{"compound": "BaGdZn₂Ge₂(101̄2) surface", "space_group": "P3̄m1, #164", "method": "r²SCAN", "work function [eV]": 3.39}
{"compound": "Y3ZnIn2", "space_group": "P4/mmm", "system": "(111) surface", "method": "GGA-PBEsol", "work function [eV]": 3.47}
{"compound": "NdCoZn₄(112̄0) surface", "space_group": "P6̄m2, #187", "method": "r²SCAN", "work function [eV]": 3.82}
{"compound": "Co₃In₂Sn₂(101) surface", "space_group": "Immm, #71", "method": "r²SCAN", "work function [eV]": 4.65}
{"compound": "ThSi", "space_group": "Pnma", "system": "(010) surface", "method": "GGA-PBEsol", "work function [eV]": 3.07}
{"compound": "CuAuSn(114) surface", "space_group": "I4/mmm, #139", "method": "r2SCAN+rVV10", "work function [eV]": 4.65}
{"compound": "Ti₂V₃C₄(001) surface", "space_group": "C2/m, #12", "method": "r²SCAN", "work function [eV]": 3.07}
{"compound": "Re2C", "space_group": "P63/mmc", "system": "(20-23) surface", "method": "r²SCAN", "work function [eV]": 4.95}
{"compound": "Sc₂CoGe₂(001) surface", "space_group": "C2/m, #12", "method": "r²SCAN", "work function [eV]": 3.76}
{"compound": "Nb₄BeC₂(023) surface", "space_group": "Cmcm, #63", "method": "r²SCAN", "work function [eV]": 3.82}
{"compound": "LiCaH(102) surface", "space_group": "P4/nmm, #129", "method": "r²SCAN", "work function [eV]": 2.78}
{"compound": "La₂AgAuCd(110) surface", "space_group": "Cmmm, #65", "method": "r²SCAN", "work function [eV]": 3.55}
{"compound": "MoRhP(100) surface", "space_group": "Pnma, #62", "method": "r²SCAN", "work function [eV]": 4.84}
{"compound": "CoGaGe(010) surface", "space_group": "Pnma, #62", "system": "ISPIN = 1", "method": "r²SCAN", "work function [eV]": 4.77}
{"compound": "ZrTa2C2", "space_group": "C2/c", "system": "(11-1) surface", "method": "r²SCAN", "work function [eV]": 3.24}
{"compound": "TiVP(210) surface", "space_group": "Pnma, #62", "method": "r2SCAN+rVV10", "work function [eV]": 4.28}
{"compound": "Fe₆Zn(112̄0) surface", "space_group": "R3̄m, #166", "method": "r²SCAN", "work function [eV]": 4.72}
{"compound": "VPt₄(100) surface", "space_group": "Cmmm, #65", "method": "r²SCAN", "work function [eV]": 5.10}
{"compound": "TbCuSi₂(021) surface", "space_group": "Cmcm, #63", "method": "r²SCAN", "work function [eV]": 2.98}
{"compound": "ThAlSi₂(0001) surface", "space_group": "P3̄m1, #164", "method": "r²SCAN", "work function [eV]": 4.16}
{"compound": "Mg₂PtSi(0001) surface", "space_group": "P6₃/mmc, #194", "method": "r²SCAN", "work function [eV]": 2.08}
{"compound": "Y₁₂MgCo₅(110) surface", "space_group": "Immm, #71", "method": "r²SCAN", "work function [eV]": 3.26}
{"compound": "L10 CuAu(100) surface", "space_group": "P4/mmm, #123", "method": "r²SCAN", "work function [eV]": 4.67}
{"compound": "CaNi₂As₂(001) surface", "space_group": "I4/mmm, #139", "system": "ISPIN = 1", "method": "r²SCAN", "work function [eV]": 2.51}
{"compound": "CaTi₂O₄(130) surface", "space_group": "Cmcm, #63", "method": "GGA-PBEsol", "work function [eV]": 1.62}
{"compound": "Hf₂NiAl₃(112̄3) surface", "space_group": "R3̄m, #166", "method": "r²SCAN", "work function [eV]": 4.10}
{"compound": "Hf₆InN(32̄1̄2) surface", "space_group": "R3̄, #148", "method": "r²SCAN", "work function [eV]": 3.75}
{"compound": "TiCu3", "space_group": "Pmmn", "system": "(011) surface", "method": "r²SCAN", "work function [eV]": 4.74}
{"compound": "ZrIr(111) surface", "space_group": "Cmcm, #63", "method": "r²SCAN", "work function [eV]": 3.86}
{"compound": "Th₂C₂Sb(311̄) surface", "space_group": "C2/c, #15", "method": "r²SCAN", "work function [eV]": 3.08}
{"compound": "FeIr₄(121) surface", "space_group": "I4/m, #87", "method": "r²SCAN", "work function [eV]": 5.31}
{"compound": "fct FePt(201) surface", "method": "r²SCAN", "work function [eV]": 4.55}